Simulation summary

* interstitial B at the coincidence interface of tetragonal MoSi2(110) with β-Si3N4(0001), solute coverage 1 atom per 0.53 nm², 3:1 coincidence cell, 29.9° rotation, Si3N4 strained 3.1% and 2.8%: r2SCAN (remark: not checked against measurements; an idealized interface, with no sites tried inside the Si3N4; the fracture surfaces are metastable; may not be fully relaxed; holds only for this coverage, as the guest rebuilds the face; includes a transfer of charge that parted faces wouldn't have) free surface segregation energy, bulk MoSi2 interstitial site → Si3N4 fracture surface (negative when surface-bound) -3.27 eV